With DFT (PBEsol), we obtain for anti-CdI2-type ditantalum carbide ((0001) plane strained biaxially by +1%) a lowest optical phonon frequency at Γ (imaginary shown as negative) of 126.6 cm⁻¹.
With PET-OMat-S (machine-learned potential), we obtain for CsCl-type LiAg (Pm-3m) (-2% uniaxial strain along [110]) a lowest optical phonon frequency at Γ (imaginary shown as negative) of 300.3 cm⁻¹.
With MACE-MPA-0 (machine-learned potential), we obtain for BaGa2O4 (barium gallate) (Cc, no. 9) a lowest optical phonon frequency at Γ (imaginary shown as negative) of 33.77 cm⁻¹.
Calculations on Hf3Zr2N5 (R-3m, no. 166) with SevenNet-0 (machine-learned potential) yield a lowest optical phonon frequency at Γ (imaginary shown as negative) of 66.55 cm⁻¹.
Calculations on ZrTiN (Pmn21) with PET-OMat-S (machine-learned potential) yield a lowest optical phonon frequency at Γ (imaginary shown as negative) of 91.36 cm⁻¹.
Calculations on Co4Ag3Al7 (P3m1) with EAM (force field) (remark: doubtful: it relaxed to a cell whose proportions differ from the given one's by over 8%) yield a lowest optical phonon frequency at Γ (imaginary shown as negative) of 22.11 cm⁻¹.
Calculations on Pb2SeTe (P4mm) with DFT-LDA yield a lowest optical phonon frequency at Γ (imaginary shown as negative) of -28.50 cm⁻¹.
Calculations on Mg2Cd4Se3Te3 (P3m1, no. 156) with MACE-MPA-0+D3(BJ) (machine-learned potential) yield a lowest optical phonon frequency at Γ (imaginary shown as negative) of 18.75 cm⁻¹.
Calculations on Ta3Mo (P4/mmm, no. 123) ((001) plane strained biaxially by -0.75%) with PET-OMAD-S (machine-learned potential) yield a lowest optical phonon frequency at Γ (imaginary shown as negative) of 110.0 cm⁻¹.
With PET-OMat-S (machine-learned potential), we obtain for a two-dimensional crystal of C (carbon) (+3.2% in-plane biaxial strain) a lowest optical phonon frequency at Γ (imaginary shown as negative) of 868.7 cm⁻¹.
With DFT (PBE), we obtain for Al2NP (P3m1, no. 156) a lowest optical phonon frequency at Γ (imaginary shown as negative) of 148.8 cm⁻¹.
Calculations on Ruddlesden-Popper Sr2SnO4 (I4/mmm) (+2.4% biaxial strain in the (100) plane) with SevenNet-0 (machine-learned potential) yield a lowest optical phonon frequency at Γ (imaginary shown as negative) of 48.72 cm⁻¹.